Simulation summary

freestanding (111)-oriented monoclinic Hf$_{0.5}$Zr$_{0.5}$O$_{2}$ (P21/c) thin film with a thickness of 6 cation layers, Hf and Zr in alternate planes, bare, doped with 1 Si for Hf per 49 Å² cell, dopants in the second cation layer by r²SCAN on r²SCAN+rVV10 geometries (remark: not checked against measurements) → solution energy with α-cristobalite consumed and monoclinic HfO$_{2}$ released 1.640 eV per Si, change in vacuum-level offset upon doping (face nearer the dopants minus far face) -0.01 eV